Relaxed structures from a DFT study of Si on P's site in GaP (F-43m)

They can include metastable forms, forms that only their symmetry keeps from distorting, and reference structures, such as a clean host or a free molecule. Many lattices were held, and may come from another functional. Learned potentials proposed many of the starting structures, and made any amorphous part.

A supercell with the defect (108 Ga, 107 P and 1 Si atoms, charge -1), relaxed in r2SCAN:
216
Lattice="0 0 16.3558 0 16.3559 0 -16.3559 0 0" pbc="T T T"
Ga -10.906 0 0
Ga -13.62 2.736 0.004
Ga -8.176 2.725 -0.001
Ga -2.723 2.71 -0.001
Ga -0.001 5.448 0.001
Ga -10.9 5.456 -0.001
Ga -5.45 5.45 -0.001
Ga -13.631 8.179 0
Ga -8.181 8.175 -0.001
Ga -2.726 8.181 0.001
Ga -10.905 10.905 -0.001
Ga -5.461 10.895 0.005
Ga -0.001 10.918 0.002
Ga -13.643 13.631 0.001
Ga -8.174 13.63 0.001
Ga -2.72 13.634 0.009
Ga -0.004 16.348 0.008
Ga -5.437 16.353 0.001
P -14.976 1.379 1.349
P -9.54 1.363 1.363
P -4.101 1.376 1.374
P -12.257 4.1 1.364
P -6.822 4.097 1.363
P -1.362 4.083 1.362
P -14.994 6.816 1.363
P -9.541 6.816 1.364
P -4.088 6.814 1.363
P -12.26 9.534 1.363
P -6.825 9.531 1.364
P -1.364 9.545 1.363
P -14.982 12.256 1.375
P -9.542 12.268 1.363
P -4.105 12.25 1.351
P -12.271 14.994 1.362
P -6.81 14.992 1.363
Si -1.365 14.993 1.36
Ga -13.643 0.001 2.725
Ga -8.174 -0.002 2.725
Ga -10.903 2.726 2.726
Ga -5.458 2.731 2.721
Ga 0.001 2.711 2.724
Ga -2.724 5.447 2.724
Ga -13.631 5.453 2.726
Ga -8.18 5.454 2.726
Ga -10.902 8.176 2.726
Ga -5.452 8.177 2.727
Ga -0.002 8.182 2.725
Ga -13.626 10.899 2.72
Ga -8.178 10.905 2.727
Ga -2.727 10.917 2.727
Ga -10.909 13.631 2.725
Ga -5.438 13.629 2.726
Ga -0.01 13.639 2.718
Ga -2.719 16.346 2.719
P -12.267 1.363 4.087
P -6.816 1.364 4.092
P -1.376 1.376 4.1
P -14.994 4.089 4.086
P -9.541 4.09 4.091
P -4.09 4.089 4.091
P -12.267 6.816 4.09
P -6.815 6.814 4.091
P -1.363 6.815 4.088
P -14.992 9.541 4.091
P -9.542 9.541 4.09
P -4.088 9.541 4.088
P -12.268 12.266 4.091
P -6.815 12.268 4.087
P -1.352 12.254 4.102
P -14.98 14.982 4.1
P -9.541 14.993 4.088
P -4.104 15.003 4.104
Ga -0.001 0 5.436
Ga -13.632 2.724 5.45
Ga -2.726 13.63 5.439
Ga -10.905 0.001 5.451
Ga -8.178 2.725 5.452
Ga -2.719 2.731 5.459
Ga -10.905 5.452 5.452
Ga -5.45 5.451 5.451
Ga 0.001 5.452 5.451
Ga -13.632 8.179 5.451
Ga -8.177 8.179 5.452
Ga -2.727 8.178 5.451
Ga -10.905 10.905 5.451
Ga -5.451 10.905 5.45
Ga -0.007 10.898 5.459
Ga -13.625 13.637 5.458
Ga -8.178 13.629 5.451
Ga -5.459 16.349 5.459
P -14.995 1.361 6.813
P -9.541 1.364 6.816
P -4.091 1.365 6.816
P -12.268 4.089 6.814
P -6.815 4.089 6.816
P -1.363 4.098 6.823
P -14.993 6.815 6.816
P -9.541 6.815 6.816
P -4.09 6.815 6.816
P -12.268 9.542 6.816
P -6.815 9.541 6.815
P -1.364 9.532 6.824
P -14.992 12.266 6.816
P -9.542 12.266 6.816
P -4.088 12.268 6.814
P -12.259 14.994 6.823
P -6.824 14.992 6.824
P -1.363 14.993 6.809
Ga -13.631 0.001 8.177
Ga -8.181 0.001 8.181
Ga -2.725 -0.001 8.174
Ga -10.905 2.726 8.177
Ga -5.451 2.725 8.178
Ga 0 2.725 8.177
Ga -13.631 5.452 8.177
Ga -8.177 5.452 8.178
Ga -2.726 5.455 8.181
Ga -10.905 8.179 8.178
Ga -5.452 8.179 8.177
Ga 0 8.176 8.181
Ga -13.632 10.905 8.179
Ga -8.178 10.904 8.177
Ga -2.727 10.905 8.178
Ga -10.902 13.63 8.181
Ga -5.451 13.629 8.178
Ga -0.002 13.632 8.174
P -12.266 1.364 9.541
P -6.815 1.364 9.542
P -1.363 1.362 9.541
P -14.993 4.09 9.54
P -9.541 4.089 9.541
P -4.089 4.089 9.541
P -12.268 6.816 9.541
P -6.815 6.815 9.541
P -1.363 6.816 9.541
P -14.993 9.541 9.542
P -9.541 9.541 9.541
P -4.09 9.54 9.541
P -12.267 12.267 9.542
P -6.816 12.266 9.541
P -1.364 12.268 9.542
P -14.994 14.993 9.541
P -9.541 14.993 9.541
P -4.088 14.993 9.541
Ga -10.901 0.001 10.901
Ga -5.451 0.001 10.905
Ga -0.001 -0.001 10.908
Ga -13.631 2.726 10.904
Ga -8.176 2.726 10.905
Ga -2.726 2.725 10.905
Ga -10.904 5.452 10.904
Ga -5.451 5.451 10.905
Ga 0 5.455 10.901
Ga -13.631 8.179 10.905
Ga -8.178 8.178 10.904
Ga -2.727 8.175 10.902
Ga -10.906 10.904 10.905
Ga -5.451 10.905 10.904
Ga 0 10.906 10.905
Ga -13.631 13.63 10.905
Ga -8.181 13.63 10.901
Ga -2.725 13.632 10.909
P -14.99 1.365 12.265
P -9.539 1.364 12.267
P -4.086 1.36 12.269
P -12.267 4.09 12.266
P -6.813 4.088 12.268
P -1.363 4.098 12.258
P -14.993 6.816 12.266
P -9.541 6.815 12.267
P -4.089 6.814 12.267
P -12.269 9.542 12.268
P -6.815 9.54 12.267
P -1.363 9.533 12.259
P -14.995 12.27 12.269
P -9.541 12.266 12.266
P -4.091 12.265 12.266
P -12.257 14.993 12.257
P -6.823 14.993 12.259
P -1.363 14.993 12.272
Ga -8.176 0 13.631
Ga -2.724 -0.001 13.645
Ga -10.903 2.726 13.63
Ga -5.448 2.723 13.632
Ga -0.005 2.733 13.622
Ga -13.631 5.453 13.63
Ga -8.176 5.451 13.63
Ga -2.726 5.451 13.631
Ga -10.905 8.179 13.63
Ga -5.451 8.178 13.63
Ga 0 8.179 13.631
Ga -13.633 10.906 13.632
Ga -8.178 10.905 13.63
Ga -2.721 10.897 13.623
Ga -10.905 13.629 13.63
Ga -5.458 13.636 13.624
Ga -0.001 13.631 13.645
Ga -13.621 16.351 13.622
P -12.265 1.366 14.99
P -6.812 1.361 14.995
P -1.347 1.375 14.979
P -14.99 4.091 14.99
P -9.539 4.09 14.992
P -4.086 4.087 14.995
P -12.267 6.816 14.992
P -6.815 6.814 14.992
P -1.363 6.815 14.993
P -14.996 9.543 14.995
P -9.542 9.541 14.992
P -4.091 9.539 14.991
P -12.268 12.269 14.994
P -6.817 12.264 14.991
P -1.376 12.252 14.98
P -14.977 15.005 14.979
P -9.541 14.993 14.993
P -4.101 14.979 14.98
